Within PBE, MnAs₂ [Pnnm] is found to have a ρ_calc of 7.09 g/cc, a formation energy ΔE_cp relative to the most competing phases of -27 meV/atom, a cohesive energy per atom of 3.47 eV atom⁻¹ and a N(E_F) of 0.39 per eV per atom.
Within r2SCAN, BaAu₂Sb₂ [I4/mmm] is found to have a formation energy per atom of -0.6 eV atom⁻¹.
PbBiTe [P3m1] was studied in r²SCAN+rVV10, from the optical spectrum, where its free-carrier plasma frequency ω_p equals 9.86 eV.
Within r2SCAN, BaCdTi2O6 [R-3] is found to have a total magnetic moment per atom of 0.0 μB per atom.